{"compound": "α-cristobalite SiO2(101) with 4.9 Si-H groups per nm²", "system": "C atom (in C2H5O2; bonded to H, 2 O and C) of reacted acetic acid (turned into C2H5O2 (with H from the slab, on Si)), adsorbed at an areal density of 0.61/nm²", "method": "PBEsol ΔSCF on r2SCAN+rVV10 geometries", "remark": "not checked against measurements; other products may be lower", "BE(C 1s) − BE(C 1s, C bonded to 2 O and C in AcOH gas) [eV]": -1.68}
{"compound": "hydroxylated hexagonal La2O3(0001), with 10.0 OH per nm²", "system": "C atom (in C6H16HfN2; bonded to 3 H and N; one of 2 alike) of the adsorbed product of the step O-H* + O-Hf(NEtMe)3* → (O)2Hf(NEtMe)2* + HNEtMe (earlier: Hf(NEtMe)4 binds at O-H and loses NEtMe as HNEtMe), coverage 0.83 per nm²", "method": "PBEsol ΔSCF on r2SCAN+rVV10 geometries", "remark": "not checked against measurements; one of several forms of this termination; the surface is metastable, as it has a lower form; the product may have lower forms; a little less sure, as it converged slowly", "C 1s core-level shift (CLS) vs. C bonded to 3 H and N in gas-phase TEMAH, averaged over 4 such atoms [eV]": -1.79}
{"compound": "bare monoclinic HfO2(001)", "system": "C atom (bonded to H, O and 2 C) of intact adsorbed iPrOH, coverage 0.95 per nm²", "method": "r2SCAN ΔSCF on r2SCAN+rVV10 geometries", "remark": "not checked against measurements; the surface is metastable, as it has a lower form; at best metastable, as a reacted form is lower; a bond of the surface opens", "carbon 1s core-level binding-energy shift relative to carbon bonded to H, O and 2 carbon in gaseous 2-propanol [eV]": 0.43, "initial-state part of the C 1s shift (relative to C bonded to H, O and 2 C in gaseous iPrOH) [eV]": 1.67, "final-state (screening) part of the C 1s shift (relative to C bonded to H, O and 2 C in gaseous iPrOH) [eV]": -1.24}
{"compound": "pristine In0.5Ga0.5As(110)", "system": "C atom (bonded to 3 H and N; one of 2 alike) of intact adsorbed SiMe3(NMe2), adsorbed at an areal density of 0.69/nm²", "method": "HSE06 ΔSCF on r2SCAN+rVV10 geometries", "remark": "not checked against measurements; the alloy is an ordered stand-in", "ΔEB(C 1s) relative to C bound to one N and 3 H in gaseous (CH3)3SiN(CH3)2 [eV]": -0.62}
{"compound": "bare Pd(111)", "system": "C atom (in C6H18N3Si; bonded to 3 H and N; 3.3 Å above the adsorbate-free surface's top heavy atom) of reacted SiH(NMe2)3 (split into C6H18N3Si (on Pd) and H (on Pd)), coverage 0.95 per nm²", "method": "PBEsol ΔSCF on r2SCAN+rVV10 geometries", "remark": "not checked against measurements; other products may be lower", "work-function-corrected C 1s BE shift (adsorbate-free surface Φ added) relative to C coordinated to 3 H and one N in tris(dimethylamino)silane (TDMAS) vapor [eV]": -0.58}
{"compound": "hydroxylated wurtzite ZnO(0001), with 5.6 bridging OH per nm²", "system": "C atom (in C4H9O; bonded to 3 H and C; one of 3 alike) of the adsorbed product of the step OH* + tBuOH → OtBu* + H2O, coverage 0.92 per nm²", "method": "r2SCAN ΔSCF on r2SCAN+rVV10 geometries", "remark": "not checked against measurements; the slab has an unscreened polarization field; the product may have lower forms", "core-level C 1s binding-energy shift (relative to C bonded to 3 H and C in gaseous tBuOH) [eV]": -2.05, "initial-state part of the C 1s shift (relative to C bonded to 3 H and C in gaseous tBuOH) [eV]": -0.62, "final-state (screening) part of the C 1s shift (relative to C bonded to 3 H and C in gaseous tBuOH) [eV]": -1.43}
{"compound": "clean β-Si3N4(0001) surface", "system": "C atom (bonded to H and 2 C, and to Si of the surface) of intact adsorbed RuCp2, adsorbed at an areal density of 0.67/nm²", "method": "PBEsol ΔSCF on r2SCAN+rVV10 geometries", "remark": "not checked against measurements; the surface is metastable, as it has a lower form; partly dissociated, with a bond stretched by over 18%", "core-level C 1s binding-energy shift (relative to C bonded to H, 2 C and Ru in gaseous RuCp2) [eV]": -0.49}
{"compound": "Si0.5Ge0.5(100), with OH on each dimer's Si and H on its Ge, on alternate sides of the row", "system": "C atom (in C6H18HfN3; bonded to 3 H and N; one of 6 alike) of the adsorbed product of the step O-H* + Hf(NMe2)4 → O-Hf(NMe2)3* + HNMe2, coverage 0.82 per nm²", "method": "HSE06 ΔSCF on r2SCAN+rVV10 geometries", "remark": "not checked against measurements; one random arrangement of the alloy; the product may have lower forms", "core-level C 1s binding-energy shift relative to C bonded to 3 H and N in gaseous Hf(NMe2)4, a mean over 8 such atoms [eV]": -0.58}
{"compound": "pristine TiN(100)", "system": "C atom (bonded to H and 2 C, and to Ti of the surface; one of 2 alike) of intact adsorbed CoCp(CO)2, adsorbed at an areal density of 0.86/nm²", "method": "RPBE ΔSCF on r2SCAN+rVV10 geometries", "remark": "not checked against measurements; partly dissociated, with a bond stretched by over 18%", "core-level C 1s binding-energy shift (relative to C bonded to H, 2 C and Co in gaseous CoCp(CO)2, after adding the adsorbate-free surface's work function) [eV]": -3.89}
{"compound": "bare (0001)-oriented ruthenium surface", "system": "C atom (bonded to 3 H and C, and to Ru of the surface) of intact adsorbed W(NtBu)2(NMe2)2, adsorbed at an areal density of 0.63/nm²", "method": "RPBE ΔSCF on r2SCAN+rVV10 geometries", "remark": "not checked against measurements; partly dissociated, with a bond stretched by over 18%; at best metastable, as a reacted form is lower", "core-level C 1s binding-energy shift (relative to C bonded to 3 H and C in gaseous W(NtBu)2(NMe2)2, after adding the adsorbate-free surface's work function) [eV]": -0.61}
{"compound": "H/Si(100)-(2×1) (1 ML, one H per dimer atom)", "system": "C atom (in C4H10O2Sb; bonded to 3 H and C; one of 2 alike) of the adsorbed product of the step Si-H* + Sb(OEt)3 → Si-Sb(OEt)2* + EtOH, adsorbed at an areal density of 0.85/nm²", "method": "PBEsol ΔSCF on r2SCAN+rVV10 geometries", "remark": "not checked against measurements; the product may have lower forms; less sure, as electrons probably drifted into a level that the hole pulls down", "core-level C 1s binding-energy shift (relative to C bonded to 3 H and C in gaseous Sb(OEt)3) [eV]": -1.00}
{"compound": "bare Pt(111)", "system": "C atom (in CH3; bonded to 3 H, and to Pt of the surface) of the adsorbed product of the step AlMe2(OiPr) → AlMe(OiPr)* + Me*, coverage 0.94 per nm²", "method": "RPBE ΔSCF on r2SCAN+rVV10 geometries", "remark": "not checked against measurements; the program warned about the relaxation's electronic state; the product may have lower forms", "C 1s CLS (reference: C bonded to 3 H and Al in gas-phase Al(CH3)2(OiPr), work function φ of the adsorbate-free surface added) [eV]": -1.08}